Within DFT-LDA, Ba₃NbO₉SrTa (P3m1) (remark: doubtful: it includes the strain energy of another functional's geometry) is found to have a formation enthalpy of -3.30 eV per atom.
Within MACE-MPA-0+D3(BJ) (machine-learned potential), TiO2 (Pnma) (remark: doubtful) is found to have a formation enthalpy of -3.15 eV per atom. In experiments on TiO2 (phase not stated), the formation enthalpy is -944.7 kJ/mol, or -3.2639 eV/atom (from enthalpy of combustion of the metal).
the Ba-Ga compound BaGa₅ (P6/mmm) was studied in SevenNet-0 (machine-learned potential), where its formation enthalpy equals -0.33 eV per atom.
Ga₃P₂Sb (P3m1) was studied in rSCAN (remark: doubtful: it includes the strain energy of another functional's geometry), where its formation enthalpy equals -0.34 eV per atom.
the tantalum titanium boride TaTiB₂ (R3̄m) was studied in DFT (PBE), where its formation enthalpy equals -0.52 eV per atom.
Within DFT (PBE), the titanium indium oxide TiInO₃ (R3c) is found to have a formation enthalpy of -2.13 eV per atom.
Within r2SCAN meta-GGA, Ni4GeSi3 (Amm2) is found to have a formation enthalpy of -0.34 eV per atom.
Cd₃SSeTe (Imm2) was studied in PET-OMAD-S (machine-learned potential), where its formation enthalpy equals -0.50 eV per atom.
N₂OSiTi (Cc) was studied in DFT (PBE) (remark: doubtful: it includes the strain energy of another functional's geometry), where its formation enthalpy equals -1.63 eV per atom.
Within MACE-MPA-0 (machine-learned potential), ordered PbSi₀.₅Ge₀.₅O₄ (Pm) is found to have a formation enthalpy of -1.50 eV per atom.
ordered CuHf₀.₅Zr₁.₅ (Cm) was studied in SevenNet-l3i5 (machine-learned potential) (remark: doubtful: it relaxed to a cell whose proportions differ from the given one's by over 8%), where its formation enthalpy equals -0.10 eV per atom.
Within DFT (PBE), Al₃BInP₅ (Cm) is found to have a formation enthalpy of -0.37 eV per atom.